DFT results

crystal & space group & case & theory & result \\
\hline
Cd6S5Se & C222 & - & GGA-PBEsol & volume per atom 25 Å^3/atom \\
Li2BaSiO4 & I-42m & +2% biaxial strain in the (100) plane & GGA-PBEsol & calculated band gap 4.5 eV \\